DFT results

## β-Si3N4 [P63/m], C on Si's site next to a vacancy of Si, charge 0, spin 1, about C1 symmetry
DD-PBE0 on HSE06 geometries results
remark: the ground state is unsure
sum of C atomic spin populations: 0.00 electrons
sum of N atomic spin populations: 1.96 electrons
sum of Si atomic spin populations: 0.04 electrons

## 4H-silicon carbide, complex formed by an O atom occupying a C lattice site and a N atom occupying a C lattice site, 4H polytype, C(h) and C(k) sites, q = 0, S = 1/2, symmetry ~Cs
DD-PBE0 on HSE06 geometries results
remark: this charge is never the stable one
sum of C atomic spin populations: 0.17 electrons
sum of N atomic spin populations: 0.08 electrons
sum of O atomic spin populations: 0.09 electrons
sum of Si atomic spin populations: 0.67 electrons

## diamond cubic Si [Fd-3m], interstitial C, charge -1, spin 1/2, about Cs symmetry
r2SCAN on HSE06 geometries results
sum of C atomic spin populations: 0.02 electrons
sum of Si atomic spin populations: 0.98 electrons

## monoclinic HfO2 [P21/c], C on O's site next to interstitial F, charge 0, spin 1/2, on the O site with 3 Hf at a mean 2.08 Å, about C1 symmetry
r2SCAN on HSE06 geometries results
remark: a lower, rearranged state exists
sum of C atomic spin populations: 0.68 electrons
sum of F atomic spin populations: 0.03 electrons
sum of Hf atomic spin populations: 0.07 electrons
sum of O atomic spin populations: 0.23 electrons